{"formula": "TiMoSi4", "sg": "F222", "xc": "r2SCAN", "net magnetization [μB per atom]": 0.00}
{"formula": "CsRbInSb2", "sg": "#62", "xc": "r2SCAN", "high-frequency dielectric constant ε∞ (r2SCAN)": 7.19}